Compound; Space group; System; Method; Remark; Result
VHfSe2Te2; Cm; -; DFT (LDA); doubtful; density of states within about 0.2 eV of the Fermi level 0.564 states/eV per atom
PtIr7; Fmm2; uniaxial strain ε = -3% along [001]; GFN1-xTB (tight binding); -; volume 15.7 Å³/atom
BiIn2; Fm-3m; -; DFT (LDA); doubtful; mean Fermi velocity 5.279 10⁵ m/s
WO3; Pbcn; -; DFT (PBEsol); doubtful: the result may have an error that comes from the set-up or the analysis; hole mass (harmonic mean over directions) 1.777 m_e